According to GGA-PBEsol, K2CaTiS4 [P2/m] has a directionally averaged hole effective mass (harmonic mean) of 0.441 m_0, a polycrystalline shear modulus in the Voigt-Reuss-Hill approximation of 29.56 GPa, a Hill-averaged Young's modulus of 73.29 GPa, a Poisson's ratio from the Hill-averaged bulk and shear moduli of 0.240 and a longitudinal sound velocity v_l (polycrystalline) of 5.679 km s⁻¹.

According to r2SCAN meta-GGA, Zn2SiO4 [Cmc21] has a directionally averaged hole effective mass (harmonic mean) of 1.114 m_0 and a highest Γ-point phonon frequency of the simulation cell of 827.1 cm^-1.

At the r2SCAN+D3(BJ) level, NaTaO2 [P63/mmc] shows a directionally averaged hole effective mass (harmonic mean) of 0.662 m_0.

At the r2SCAN meta-GGA level, HfZr2S5Se [P3m1] shows a directionally averaged hole effective mass (harmonic mean) of 0.339 m_0.